Relaxed structures from a DFT study of Ni on Si's site at the threading edge (a-type) dislocation in SiC (P63mc)

They can include metastable forms and reference structures, such as a clean host or a free molecule. Learned potentials proposed many of the starting structures, and made any amorphous part.

The defect in the dipole's cell (C240NiSi239), relaxed in r2SCAN:
480
Lattice="13.9724 -16.1839 0.0157 16.7774 16.1839 -0.0009 0 0 10.0766" pbc="T T T"
Si 3.004 -3.274 0.005
Si 8.899 -3.33 0.008
Si 11.847 -3.199 0.007
Si 21.298 -2.892 0.046
Si 9.943 -0.522 0.006
Si 12.958 -0.446 0.006
Si 16.019 -0.392 0.012
Si 26.495 -0.401 0.013
Si 4.053 2.109 0.009
Si 7.652 2.101 0.021
Si 21.191 5.186 0.011
Si 4.801 -0.776 0.076
Si 7.106 -0.801 0.109
Si 19.168 -0.271 0.075
Si 23.321 -0.286 0.063
C 5.953 -3.477 1.848
C 14.851 -13.967 1.897
C 13.502 -11.273 1.895
C 16.633 -11.314 1.905
C 10.44 -11.241 1.887
C 9 -8.592 1.883
C 12.041 -8.601 1.891
C 15.117 -8.589 1.898
C 18.231 -8.57 1.904
C 21.332 -8.536 1.906
C 7.481 -6.012 1.876
C 10.501 -5.961 1.886
C 13.527 -5.904 1.894
C 16.611 -5.849 1.897
C 19.741 -5.743 1.908
C 22.887 -5.735 1.905
C 8.901 -3.361 1.884
C 3.017 -3.271 1.886
C 11.846 -3.223 1.895
C 14.878 -3.168 1.897
C 18.003 -3.068 1.9
C 24.588 -3.059 1.902
C 21.31 -2.972 1.928
C 7.285 -0.755 1.938
C 4.67 -0.688 1.925
C 1.833 -0.496 1.873
C 10.028 -0.542 1.885
C 12.969 -0.457 1.891
C 15.986 -0.4 1.899
C 26.53 -0.406 1.898
C 29.589 -0.444 1.896
C 19.014 -0.185 1.917
C 23.467 -0.228 1.932
C 4.114 2.094 1.895
C 7.515 2.061 1.903
C 10.784 2.218 1.893
C 13.89 2.296 1.886
C 25.524 2.335 1.878
C 28.526 2.254 1.889
C 16.875 2.381 1.873
C 19.782 2.527 1.866
C 22.611 2.501 1.865
C 5.824 4.817 1.891
C 8.982 4.891 1.9
C 12.108 4.978 1.892
C 15.168 5.03 1.885
C 24.201 5.033 1.879
C 18.175 5.086 1.88
C 21.187 5.127 1.881
C 22.723 7.644 1.878
C 10.468 7.683 1.891
C 13.565 7.7 1.887
C 16.617 7.708 1.883
C 19.652 7.684 1.879
C 21.197 10.21 1.874
C 18.175 10.324 1.882
C 12.049 10.397 1.885
C 15.136 10.374 1.884
C 16.813 13.028 1.885
C 13.755 13.064 1.886
Si 13.217 -14.86 2.524
Si 11.927 -12.158 2.522
Si 15.023 -12.184 2.521
Si 10.504 -9.486 2.523
Si 13.567 -9.493 2.524
Si 16.672 -9.496 2.523
Si 19.79 -9.506 2.522
Si 8.999 -6.859 2.522
Si 5.945 -6.824 2.521
Si 12.028 -6.836 2.523
Si 15.091 -6.788 2.523
Si 18.209 -6.719 2.522
Si 21.319 -6.667 2.522
Si 4.444 -4.255 2.514
Si 7.45 -4.296 2.515
Si 10.415 -4.21 2.521
Si 13.405 -4.119 2.522
Si 16.501 -4.04 2.521
Si 26.115 -3.992 2.528
Si 19.719 -3.853 2.522
Si 22.904 -3.868 2.52
Si 5.969 -1.778 2.51
Si 8.72 -1.615 2.521
Si 3.185 -1.51 2.532
Si 11.566 -1.437 2.519
Si 14.558 -1.379 2.514
Si 17.679 -1.277 2.503
Si 24.872 -1.28 2.529
Si 27.995 -1.343 2.526
Ni 21.486 -0.849 2.519
Si 5.728 0.964 2.467
Si 9.292 1.183 2.504
Si 2.376 1.252 2.503
Si 12.445 1.32 2.513
Si 15.485 1.381 2.51
Si 26.936 1.363 2.522
Si 18.429 1.505 2.485
Si 23.969 1.488 2.512
Si 4.215 3.912 2.498
Si 7.426 3.898 2.499
Si 10.597 4.023 2.509
Si 13.688 4.089 2.514
Si 16.712 4.147 2.511
Si 25.664 4.088 2.518
Si 19.705 4.242 2.517
Si 22.664 4.215 2.519
Si 8.929 6.731 2.512
Si 12.034 6.785 2.515
Si 15.103 6.807 2.517
Si 18.136 6.825 2.519
Si 21.182 6.837 2.523
Si 24.235 6.763 2.52
Si 19.663 9.408 2.52
Si 10.466 9.514 2.51
Si 13.58 9.49 2.515
Si 16.638 9.465 2.518
Si 15.249 12.147 2.516
Si 18.262 12.074 2.52
Si 17.059 14.803 2.514
Si 21.193 1.539 2.557
C 5.952 -1.868 4.327
C 21.92 -1.145 4.296
C 13.267 -14.866 4.424
C 11.948 -12.167 4.418
C 15.041 -12.187 4.422
C 10.51 -9.498 4.414
C 13.574 -9.5 4.42
C 16.677 -9.495 4.426
C 19.793 -9.516 4.432
C 8.999 -6.873 4.405
C 5.941 -6.836 4.402
C 12.025 -6.849 4.415
C 15.086 -6.795 4.423
C 18.21 -6.716 4.431
C 21.321 -6.673 4.432
C 4.439 -4.285 4.387
C 7.451 -4.328 4.391
C 10.41 -4.237 4.404
C 13.383 -4.135 4.418
C 16.479 -4.051 4.428
C 26.15 -4.006 4.431
C 22.956 -3.891 4.436
C 19.707 -3.83 4.436
C 8.745 -1.693 4.401
C 3.229 -1.532 4.406
C 11.52 -1.466 4.414
C 14.491 -1.407 4.411
C 28.058 -1.358 4.421
C 17.57 -1.324 4.397
C 24.978 -1.3 4.417
C 5.667 1.05 4.414
C 9.264 1.181 4.421
C 2.414 1.256 4.414
C 12.387 1.309 4.419
C 15.415 1.374 4.416
C 26.988 1.351 4.417
C 18.326 1.544 4.404
C 24.012 1.452 4.406
C 21.17 1.668 4.387
C 4.219 3.923 4.409
C 7.415 3.872 4.413
C 10.581 4.011 4.414
C 13.663 4.076 4.415
C 16.683 4.144 4.41
C 25.676 4.07 4.414
C 19.68 4.239 4.4
C 22.674 4.208 4.401
C 8.922 6.717 4.416
C 12.027 6.775 4.415
C 15.096 6.798 4.412
C 18.128 6.818 4.404
C 21.178 6.826 4.401
C 24.236 6.756 4.406
C 19.66 9.395 4.399
C 10.472 9.505 4.417
C 13.589 9.48 4.413
C 16.645 9.457 4.406
C 15.277 12.136 4.408
C 18.281 12.063 4.4
C 17.113 14.786 4.409
Si 14.882 -13.972 5.045
Si 10.45 -11.256 5.044
Si 13.515 -11.282 5.042
Si 16.639 -11.316 5.038
Si 9.001 -8.604 5.043
Si 12.042 -8.613 5.043
Si 15.118 -8.597 5.042
Si 18.235 -8.572 5.043
Si 21.331 -8.541 5.044
Si 7.476 -6.032 5.042
Si 10.494 -5.98 5.043
Si 13.516 -5.917 5.042
Si 16.603 -5.857 5.043
Si 19.753 -5.732 5.041
Si 22.892 -5.738 5.044
Si 5.948 -3.523 5.045
Si 8.889 -3.419 5.047
Si 3.042 -3.286 5.034
Si 11.816 -3.242 5.042
Si 14.845 -3.184 5.042
Si 17.985 -3.084 5.049
Si 24.638 -3.061 5.048
Si 21.379 -2.903 5.015
Si 4.784 -0.706 5
Si 12.889 -0.469 5.047
Si 26.602 -0.416 5.042
Si 23.533 -0.288 4.99
Si 7.501 2.02 5.037
Si 4.112 2.109 5.02
Si 10.751 2.212 5.038
Si 28.56 2.242 5.045
Si 13.838 2.288 5.043
Si 25.545 2.303 5.049
Si 5.822 4.808 5.028
Si 8.97 4.871 5.026
Si 12.091 4.969 5.034
Si 15.147 5.026 5.039
Si 24.21 5.02 5.044
Si 18.159 5.082 5.042
Si 21.185 5.103 5.036
Si 22.719 7.631 5.041
Si 10.464 7.675 5.031
Si 13.562 7.694 5.035
Si 16.615 7.703 5.038
Si 19.651 7.674 5.039
Si 21.194 10.195 5.039
Si 18.185 10.317 5.035
Si 12.061 10.39 5.033
Si 15.149 10.368 5.035
Si 16.846 13.019 5.034
Si 13.794 13.059 5.031
Si 7.257 -1.014 5.094
Si 9.954 -0.559 5.063
Si 1.911 -0.505 5.055
Si 29.655 -0.453 5.051
Si 15.853 -0.386 5.05
Si 18.624 -0.09 5.125
Si 16.803 2.397 5.056
Si 19.736 2.515 5.062
Si 22.642 2.469 5.053
C 14.869 -13.967 6.939
C 13.507 -11.27 6.932
C 16.631 -11.307 6.934
C 10.445 -11.243 6.929
C 9.006 -8.578 6.923
C 12.041 -8.595 6.929
C 15.116 -8.586 6.935
C 18.235 -8.574 6.941
C 21.333 -8.541 6.942
C 7.483 -5.999 6.916
C 10.493 -5.945 6.924
C 13.519 -5.897 6.932
C 16.61 -5.849 6.94
C 19.748 -5.735 6.941
C 22.875 -5.72 6.945
C 5.95 -3.5 6.906
C 3.037 -3.282 6.903
C 8.866 -3.349 6.913
C 11.811 -3.218 6.925
C 14.856 -3.165 6.932
C 17.996 -3.071 6.943
C 24.591 -3.053 6.947
C 21.299 -2.834 6.933
C 5.127 -0.785 6.874
C 6.767 -0.807 6.888
C 2.034 -0.51 6.937
C 9.802 -0.546 6.94
C 12.865 -0.465 6.932
C 29.678 -0.45 6.939
C 15.902 -0.409 6.93
C 26.599 -0.415 6.933
C 18.935 -0.311 6.899
C 23.543 -0.329 6.889
C 4.111 2.114 6.924
C 7.587 2.092 6.934
C 10.796 2.232 6.933
C 28.548 2.25 6.934
C 13.876 2.295 6.933
C 25.528 2.308 6.934
C 16.867 2.365 6.937
C 22.639 2.547 6.907
C 19.746 2.57 6.913
C 5.833 4.8 6.93
C 8.996 4.906 6.922
C 12.111 4.989 6.926
C 15.167 5.033 6.927
C 18.164 5.11 6.919
C 24.211 5.056 6.921
C 21.185 5.167 6.903
C 10.468 7.691 6.927
C 13.567 7.707 6.926
C 16.616 7.722 6.921
C 19.648 7.705 6.914
C 22.724 7.668 6.916
C 21.194 10.22 6.912
C 18.18 10.334 6.915
C 12.05 10.404 6.928
C 15.144 10.384 6.923
C 16.844 13.032 6.918
C 13.775 13.068 6.921
Si 4.574 -2.494 7.545
Si 22.334 0.848 7.548
Si 16.524 -13.11 7.567
Si 13.361 -13.047 7.566
Si 11.994 -10.366 7.563
Si 15.085 -10.389 7.563
Si 18.23 -10.429 7.564
Si 8.969 -10.312 7.565
Si 7.489 -7.714 7.563
Si 10.522 -7.701 7.563
Si 13.567 -7.689 7.563
Si 16.661 -7.671 7.563
Si 19.776 -7.607 7.564
Si 22.874 -7.576 7.568
Si 5.954 -5.183 7.563
Si 8.96 -5.095 7.566
Si 11.965 -5.003 7.562
Si 15.02 -4.966 7.562
Si 18.129 -4.888 7.564
Si 24.484 -4.853 7.567
Si 21.305 -4.76 7.562
Si 7.337 -2.545 7.568
Si 10.241 -2.328 7.563
Si 13.251 -2.256 7.561
Si 16.324 -2.203 7.564
Si 26.251 -2.187 7.567
Si 19.508 -2.075 7.561
Si 23.066 -2.064 7.569
Si 3.754 0.341 7.565
Si 8.084 0.339 7.585
Si 0.559 0.446 7.558
Si 11.228 0.455 7.569
Si 14.283 0.517 7.571
Si 25.157 0.542 7.563
Si 28.209 0.482 7.568
Si 17.274 0.609 7.59
Si 20.116 0.891 7.56
Si 5.841 2.929 7.567
Si 9.126 3.097 7.556
Si 12.278 3.197 7.561
Si 27.081 3.177 7.567
Si 15.319 3.26 7.57
Si 24.139 3.328 7.568
Si 18.259 3.384 7.572
Si 21.202 3.476 7.56
Si 7.39 5.78 7.551
Si 10.521 5.869 7.553
Si 13.616 5.922 7.557
Si 16.647 5.972 7.561
Si 19.664 5.991 7.562
Si 22.719 5.955 7.563
Si 21.189 8.509 7.56
Si 12.02 8.605 7.554
Si 15.099 8.614 7.556
Si 18.143 8.591 7.557
Si 19.725 11.157 7.556
Si 13.631 11.29 7.553
Si 16.701 11.263 7.554
Si 18.42 13.901 7.554
Si 15.377 13.961 7.552
C 8.957 -10.306 9.446
C 7.492 -7.697 9.442
C 5.959 -5.152 9.434
C 8.977 -5.076 9.449
C 4.518 -2.48 9.427
C 7.395 -2.502 9.435
C 3.564 0.369 9.433
C 8.283 0.377 9.441
C 11.342 0.477 9.45
C 20.408 0.88 9.435
C 22.037 0.858 9.436
C 27.045 3.191 9.449
C 15.369 3.272 9.45
C 24.103 3.33 9.435
C 18.304 3.382 9.437
C 21.204 3.521 9.423
C 16.662 5.974 9.446
C 19.667 6.007 9.439
C 22.722 5.973 9.439
C 21.194 8.521 9.441
C 15.098 8.619 9.449
C 18.14 8.598 9.444
C 19.712 11.164 9.445
C 13.614 11.297 9.449
C 16.685 11.272 9.448
C 18.37 13.913 9.445
C 15.329 13.969 9.447
C 14.433 -15.724 9.457
C 16.496 -13.101 9.47
C 13.325 -13.036 9.46
C 11.982 -10.356 9.455
C 15.075 -10.381 9.464
C 18.231 -10.431 9.471
C 10.524 -7.692 9.451
C 13.57 -7.677 9.459
C 16.665 -7.664 9.465
C 19.774 -7.599 9.469
C 22.875 -7.574 9.471
C 11.981 -4.985 9.457
C 15.038 -4.95 9.46
C 18.141 -4.875 9.465
C 21.304 -4.763 9.469
C 24.47 -4.848 9.467
C 10.293 -2.303 9.452
C 13.304 -2.238 9.457
C 16.376 -2.184 9.462
C 26.202 -2.181 9.466
C 19.56 -2.059 9.478
C 23.007 -2.071 9.483
C 14.388 0.531 9.458
C 28.125 0.492 9.459
C 17.446 0.603 9.457
C 25.027 0.556 9.462
C 5.847 2.888 9.465
C 9.161 3.112 9.464
C 12.323 3.212 9.457
C 7.392 5.78 9.458
C 10.534 5.879 9.457
C 13.633 5.93 9.452
C 12.019 8.611 9.453
Si 14.818 -13.962 10.084
Si 13.488 -11.263 10.082
Si 16.615 -11.303 10.085
Si 10.425 -11.234 10.081
Si 8.999 -8.571 10.081
Si 12.037 -8.587 10.081
Si 15.113 -8.579 10.081
Si 18.234 -8.571 10.082
Si 21.333 -8.535 10.084
Si 7.483 -5.977 10.081
Si 10.501 -5.937 10.081
Si 13.53 -5.885 10.08
Si 16.62 -5.838 10.08
Si 19.749 -5.739 10.086
Si 22.876 -5.723 10.085
Si 5.95 -3.436 10.063
Si 14.892 -3.148 10.081
Si 18.029 -3.054 10.081
Si 24.56 -3.039 10.087
Si 1.901 -0.498 10.067
Si 29.592 -0.44 10.086
Si 10.853 2.245 10.079
Si 13.937 2.309 10.078
Si 25.473 2.321 10.079
Si 28.496 2.258 10.081
Si 16.938 2.375 10.075
Si 22.577 2.534 10.08
Si 19.827 2.554 10.08
Si 5.833 4.798 10.068
Si 9.012 4.918 10.076
Si 12.133 5.001 10.075
Si 15.19 5.044 10.076
Si 18.192 5.112 10.08
Si 24.193 5.055 10.081
Si 10.475 7.698 10.071
Si 13.571 7.717 10.073
Si 16.621 7.726 10.077
Si 19.653 7.719 10.08
Si 22.728 7.679 10.08
Si 21.199 10.241 10.078
Si 18.17 10.34 10.077
Si 12.04 10.414 10.07
Si 15.133 10.393 10.073
Si 16.806 13.044 10.075
Si 13.739 13.081 10.072

The defect in the dipole's cell (C240NiSi239, net moment 2 μB), relaxed in r2SCAN:
480
Lattice="13.9724 -16.1839 0.0157 16.7774 16.1839 -0.0009 0 0 10.0766" pbc="T T T"
Si 19.758 -5.747 0.012
Si 3.009 -3.267 0.006
Si 8.908 -3.334 0.008
Si 11.859 -3.202 0.008
Si 9.954 -0.528 0.008
Si 12.969 -0.449 0.006
Si 16.027 -0.386 0.01
Si 4.043 2.11 0.009
Si 7.648 2.095 0.023
Si 10.851 2.238 0.004
Si 9.009 4.908 0.002
Si 16.807 13.048 0
Si 4.81 -0.77 0.075
Si 7.119 -0.805 0.111
Si 19.142 -0.257 0.073
C 5.961 -3.47 1.85
C 22.581 2.483 1.849
C 19.703 2.614 1.842
C 14.835 -13.965 1.899
C 10.42 -11.255 1.888
C 13.49 -11.276 1.897
C 16.624 -11.311 1.907
C 8.997 -8.596 1.881
C 12.037 -8.608 1.892
C 15.117 -8.588 1.9
C 18.234 -8.566 1.907
C 21.333 -8.547 1.91
C 7.486 -6.01 1.875
C 10.507 -5.967 1.886
C 13.535 -5.905 1.896
C 16.625 -5.842 1.901
C 22.9 -5.768 1.906
C 19.764 -5.732 1.912
C 8.915 -3.371 1.883
C 3.024 -3.26 1.887
C 11.86 -3.228 1.896
C 14.896 -3.166 1.899
C 24.61 -3.086 1.905
C 18.034 -3.05 1.907
C 21.385 -2.958 1.893
C 7.311 -0.768 1.933
C 4.683 -0.677 1.927
C 10.043 -0.55 1.887
C 1.834 -0.492 1.875
C 12.98 -0.459 1.892
C 15.993 -0.392 1.899
C 26.518 -0.416 1.9
C 29.583 -0.444 1.898
C 23.412 -0.321 1.899
C 18.973 -0.118 1.894
C 4.097 2.101 1.896
C 7.5 2.054 1.904
C 10.776 2.208 1.895
C 28.502 2.249 1.892
C 13.882 2.297 1.884
C 25.474 2.3 1.88
C 16.848 2.406 1.866
C 5.817 4.813 1.894
C 8.977 4.881 1.902
C 12.102 4.97 1.892
C 15.154 5.041 1.883
C 24.19 5.027 1.87
C 18.143 5.127 1.873
C 21.176 5.141 1.875
C 10.47 7.665 1.893
C 13.561 7.699 1.888
C 16.606 7.727 1.882
C 19.648 7.699 1.878
C 22.723 7.65 1.875
C 21.201 10.219 1.874
C 18.176 10.336 1.883
C 12.054 10.383 1.889
C 15.135 10.382 1.886
C 16.816 13.034 1.887
C 13.759 13.063 1.888
Si 13.199 -14.86 2.527
Si 11.912 -12.164 2.524
Si 15.012 -12.184 2.524
Si 10.497 -9.495 2.523
Si 13.564 -9.495 2.525
Si 16.67 -9.493 2.526
Si 19.789 -9.512 2.527
Si 9.002 -6.862 2.522
Si 5.948 -6.818 2.521
Si 12.033 -6.84 2.524
Si 15.099 -6.784 2.526
Si 18.218 -6.714 2.528
Si 21.328 -6.686 2.533
Si 7.458 -4.295 2.515
Si 4.452 -4.246 2.514
Si 10.429 -4.217 2.521
Si 13.42 -4.12 2.524
Si 16.522 -4.03 2.527
Si 26.136 -4.009 2.535
Si 19.73 -3.854 2.542
Si 22.971 -3.947 2.548
Si 5.985 -1.769 2.51
Si 8.738 -1.628 2.52
Si 3.193 -1.499 2.534
Si 11.581 -1.442 2.521
Si 14.573 -1.377 2.516
Si 24.898 -1.31 2.541
Si 27.992 -1.346 2.533
Si 17.697 -1.249 2.512
Si 5.696 0.986 2.473
Si 9.283 1.168 2.506
Si 2.361 1.258 2.506
Si 12.442 1.315 2.513
Si 15.476 1.389 2.51
Si 23.913 1.438 2.53
Si 26.909 1.354 2.527
Si 18.393 1.54 2.484
Si 4.204 3.916 2.502
Si 7.418 3.892 2.501
Si 10.593 4.013 2.511
Si 13.682 4.088 2.514
Si 25.64 4.067 2.52
Si 16.694 4.168 2.51
Si 22.653 4.231 2.522
Si 19.664 4.315 2.525
Si 8.929 6.718 2.517
Si 12.036 6.774 2.518
Si 15.099 6.815 2.518
Si 24.231 6.762 2.519
Si 18.122 6.857 2.52
Si 21.18 6.854 2.521
Si 19.665 9.422 2.52
Si 10.482 9.485 2.519
Si 13.586 9.485 2.518
Si 16.637 9.48 2.52
Si 18.268 12.085 2.521
Si 15.254 12.152 2.519
Si 17.058 14.808 2.516
Si 21.092 1.823 2.637
Si 21.879 -1.269 2.652
C 5.963 -1.858 4.327
C 13.25 -14.865 4.426
C 11.936 -12.171 4.42
C 15.031 -12.187 4.424
C 10.505 -9.504 4.414
C 13.574 -9.5 4.421
C 16.676 -9.495 4.428
C 19.791 -9.526 4.435
C 9.005 -6.872 4.405
C 12.033 -6.851 4.416
C 5.945 -6.827 4.4
C 15.097 -6.79 4.426
C 18.22 -6.72 4.435
C 21.33 -6.7 4.439
C 4.446 -4.273 4.387
C 7.46 -4.325 4.391
C 10.426 -4.241 4.405
C 13.402 -4.133 4.42
C 16.507 -4.035 4.432
C 26.161 -4.02 4.435
C 19.739 -3.843 4.445
C 8.765 -1.703 4.401
C 3.237 -1.521 4.408
C 11.542 -1.469 4.416
C 14.528 -1.4 4.414
C 28.052 -1.357 4.427
C 17.643 -1.289 4.413
C 21.946 -1.292 4.399
C 24.968 -1.314 4.421
C 5.647 1.062 4.416
C 9.262 1.171 4.423
C 2.401 1.262 4.417
C 12.391 1.305 4.419
C 26.962 1.345 4.419
C 15.419 1.378 4.414
C 23.961 1.414 4.406
C 18.317 1.576 4.398
C 21.109 1.669 4.374
C 4.209 3.924 4.412
C 7.41 3.864 4.415
C 10.58 4.002 4.416
C 13.664 4.073 4.415
C 25.656 4.056 4.414
C 16.676 4.162 4.409
C 22.666 4.216 4.392
C 19.652 4.294 4.401
C 8.924 6.702 4.42
C 12.034 6.759 4.417
C 15.095 6.804 4.412
C 18.118 6.849 4.403
C 21.176 6.845 4.397
C 24.236 6.759 4.404
C 19.663 9.411 4.398
C 10.491 9.466 4.423
C 13.596 9.475 4.415
C 16.645 9.473 4.407
C 15.281 12.142 4.411
C 18.286 12.075 4.401
C 17.112 14.793 4.412
C 22.984 -3.985 4.456
Si 14.867 -13.971 5.047
Si 10.433 -11.265 5.043
Si 13.505 -11.284 5.043
Si 16.63 -11.316 5.04
Si 8.999 -8.604 5.042
Si 12.04 -8.617 5.043
Si 15.119 -8.594 5.044
Si 18.236 -8.577 5.046
Si 21.332 -8.559 5.049
Si 7.482 -6.029 5.041
Si 10.502 -5.982 5.043
Si 13.525 -5.916 5.044
Si 16.618 -5.85 5.046
Si 19.767 -5.744 5.046
Si 5.957 -3.517 5.045
Si 8.904 -3.425 5.048
Si 3.049 -3.276 5.034
Si 11.832 -3.244 5.043
Si 14.867 -3.178 5.044
Si 4.796 -0.695 5.002
Si 12.914 -0.471 5.046
Si 15.906 -0.379 5.042
Si 26.582 -0.427 5.046
Si 23.466 -0.349 5.027
Si 7.493 2.013 5.04
Si 4.099 2.114 5.023
Si 10.751 2.204 5.039
Si 28.538 2.238 5.047
Si 13.842 2.285 5.042
Si 25.502 2.281 5.045
Si 22.581 2.448 5.025
Si 19.731 2.562 5.032
Si 5.816 4.801 5.031
Si 8.968 4.859 5.028
Si 12.092 4.958 5.035
Si 15.142 5.033 5.038
Si 24.193 5.02 5.038
Si 18.143 5.117 5.041
Si 21.179 5.121 5.03
Si 22.72 7.64 5.038
Si 10.473 7.65 5.035
Si 13.563 7.691 5.037
Si 16.609 7.721 5.038
Si 19.649 7.691 5.037
Si 21.199 10.206 5.039
Si 18.187 10.33 5.036
Si 12.068 10.376 5.038
Si 15.15 10.375 5.037
Si 16.848 13.027 5.036
Si 13.795 13.058 5.036
Si 22.916 -5.789 5.055
Si 18.024 -3.066 5.052
Si 24.64 -3.086 5.052
Si 21.44 -2.95 5.063
Si 7.28 -1.027 5.098
Si 9.971 -0.566 5.063
Si 1.911 -0.501 5.057
Si 29.647 -0.452 5.054
Si 18.767 -0.051 5.093
Si 16.801 2.412 5.05
C 14.856 -13.967 6.941
C 13.498 -11.271 6.933
C 16.623 -11.309 6.936
C 10.432 -11.249 6.929
C 9.004 -8.579 6.922
C 12.039 -8.597 6.93
C 15.117 -8.585 6.937
C 18.234 -8.58 6.945
C 21.334 -8.557 6.948
C 7.487 -5.996 6.915
C 10.499 -5.947 6.925
C 13.528 -5.896 6.934
C 16.623 -5.843 6.943
C 19.757 -5.751 6.947
C 5.957 -3.496 6.906
C 8.877 -3.351 6.914
C 3.041 -3.274 6.904
C 11.826 -3.219 6.927
C 14.879 -3.16 6.935
C 18.031 -3.058 6.947
C 24.595 -3.078 6.949
C 5.136 -0.781 6.875
C 6.778 -0.808 6.888
C 9.819 -0.552 6.94
C 2.031 -0.506 6.939
C 12.894 -0.467 6.932
C 15.96 -0.406 6.922
C 23.551 -0.392 6.886
C 26.577 -0.419 6.938
C 29.667 -0.449 6.941
C 19.109 -0.29 6.885
C 4.101 2.115 6.927
C 7.585 2.087 6.937
C 10.799 2.226 6.935
C 28.529 2.247 6.936
C 13.881 2.295 6.932
C 25.504 2.298 6.931
C 16.866 2.381 6.931
C 19.739 2.602 6.899
C 22.597 2.588 6.856
C 5.828 4.793 6.932
C 8.994 4.895 6.924
C 12.11 4.981 6.927
C 15.163 5.039 6.925
C 18.154 5.132 6.917
C 24.199 5.057 6.917
C 21.173 5.195 6.899
C 10.471 7.673 6.931
C 13.566 7.705 6.927
C 16.611 7.735 6.92
C 19.643 7.723 6.912
C 22.724 7.677 6.913
C 21.197 10.23 6.912
C 18.18 10.346 6.916
C 12.055 10.391 6.931
C 15.143 10.39 6.924
C 16.844 13.038 6.92
C 13.773 13.069 6.925
C 22.885 -5.757 6.956
C 21.323 -2.909 6.966
Si 4.582 -2.489 7.546
Si 24.109 3.315 7.549
Si 21.195 3.496 7.542
Si 13.345 -13.05 7.567
Si 16.513 -13.111 7.57
Si 11.983 -10.371 7.564
Si 15.078 -10.39 7.565
Si 18.225 -10.434 7.567
Si 8.958 -10.316 7.562
Si 7.489 -7.71 7.561
Si 10.521 -7.704 7.563
Si 13.568 -7.69 7.564
Si 16.664 -7.67 7.566
Si 19.777 -7.618 7.567
Si 5.959 -5.179 7.562
Si 8.967 -5.096 7.567
Si 11.973 -5.005 7.563
Si 15.032 -4.963 7.564
Si 18.147 -4.884 7.566
Si 24.487 -4.874 7.569
Si 21.32 -4.792 7.571
Si 7.347 -2.547 7.569
Si 10.255 -2.332 7.564
Si 13.27 -2.258 7.562
Si 16.356 -2.199 7.564
Si 26.241 -2.193 7.566
Si 19.567 -2.081 7.557
Si 23.056 -2.086 7.569
Si 3.754 0.341 7.566
Si 8.095 0.336 7.586
Si 0.551 0.446 7.56
Si 11.244 0.451 7.569
Si 14.311 0.52 7.569
Si 25.112 0.536 7.566
Si 28.19 0.479 7.569
Si 17.316 0.636 7.582
Ni 22.405 0.875 7.636
Si 20.201 0.98 7.599
Si 5.835 2.924 7.57
Si 9.125 3.089 7.559
Si 12.279 3.192 7.561
Si 27.056 3.169 7.565
Si 15.315 3.268 7.567
Si 18.248 3.408 7.562
Si 7.387 5.768 7.554
Si 10.52 5.856 7.555
Si 13.611 5.921 7.558
Si 16.637 5.986 7.56
Si 19.655 6.01 7.558
Si 22.711 5.963 7.557
Si 21.188 8.518 7.558
Si 8.906 8.585 7.558
Si 12.019 8.594 7.556
Si 15.094 8.62 7.557
Si 18.139 8.604 7.556
Si 19.728 11.166 7.556
Si 13.63 11.289 7.555
Si 16.701 11.27 7.555
Si 18.421 13.906 7.555
Si 15.373 13.963 7.554
C 8.946 -10.31 9.443
C 7.491 -7.695 9.441
C 5.963 -5.149 9.434
C 8.983 -5.079 9.448
C 4.525 -2.475 9.429
C 7.405 -2.505 9.434
C 3.565 0.368 9.435
C 8.293 0.374 9.442
C 17.446 0.616 9.446
C 15.358 3.28 9.446
C 24.08 3.321 9.425
C 18.281 3.408 9.425
C 21.188 3.537 9.409
C 16.647 5.99 9.443
C 19.657 6.021 9.437
C 22.715 5.979 9.435
C 21.193 8.529 9.439
C 15.091 8.626 9.449
C 18.135 8.609 9.444
C 19.714 11.171 9.445
C 16.684 11.278 9.449
C 18.372 13.916 9.446
C 15.327 13.969 9.449
C 14.427 -15.725 9.46
C 16.484 -13.102 9.472
C 13.308 -13.04 9.462
C 11.97 -10.362 9.456
C 15.067 -10.382 9.466
C 18.225 -10.434 9.474
C 10.522 -7.696 9.451
C 13.568 -7.679 9.461
C 16.667 -7.663 9.468
C 19.776 -7.607 9.475
C 11.988 -4.989 9.458
C 15.047 -4.95 9.463
C 18.155 -4.873 9.47
C 24.473 -4.866 9.47
C 21.315 -4.787 9.476
C 10.304 -2.308 9.453
C 13.317 -2.24 9.459
C 16.395 -2.181 9.465
C 26.199 -2.188 9.468
C 19.586 -2.054 9.483
C 23.017 -2.101 9.474
C 11.352 0.472 9.451
C 14.398 0.531 9.456
C 25.004 0.544 9.467
C 28.111 0.487 9.462
C 21.95 0.827 9.511
C 20.374 0.904 9.461
C 5.84 2.883 9.467
C 9.159 3.105 9.466
C 12.32 3.207 9.457
C 27.02 3.181 9.451
C 7.388 5.77 9.461
C 10.531 5.867 9.459
C 13.624 5.931 9.452
C 8.905 8.591 9.46
C 12.017 8.603 9.455
C 13.612 11.296 9.452
Si 14.805 -13.962 10.086
Si 13.476 -11.266 10.084
Si 16.606 -11.304 10.087
Si 10.41 -11.242 10.08
Si 8.995 -8.574 10.079
Si 12.033 -8.592 10.082
Si 15.111 -8.58 10.083
Si 18.233 -8.574 10.085
Si 21.333 -8.548 10.088
Si 7.486 -5.976 10.08
Si 10.506 -5.941 10.081
Si 13.536 -5.887 10.082
Si 16.629 -5.836 10.082
Si 22.884 -5.746 10.085
Si 5.957 -3.433 10.064
Si 14.907 -3.147 10.082
Si 24.569 -3.059 10.085
Si 18.051 -3.048 10.083
Si 21.324 -2.922 10.075
Si 1.9 -0.495 10.068
Si 26.481 -0.408 10.088
Si 29.584 -0.44 10.088
Si 23.307 -0.31 10.085
Si 13.934 2.309 10.077
Si 25.445 2.308 10.077
Si 28.476 2.253 10.083
Si 16.924 2.389 10.069
Si 22.547 2.532 10.052
Si 19.798 2.597 10.067
Si 5.827 4.792 10.071
Si 12.129 4.994 10.076
Si 24.18 5.05 10.071
Si 15.181 5.052 10.075
Si 18.175 5.136 10.075
Si 21.181 5.199 10.081
Si 10.476 7.684 10.074
Si 13.568 7.715 10.075
Si 16.614 7.74 10.076
Si 19.649 7.732 10.079
Si 22.726 7.685 10.077
Si 21.202 10.248 10.078
Si 18.17 10.349 10.078
Si 12.044 10.403 10.073
Si 15.131 10.398 10.075
Si 13.739 13.079 10.074
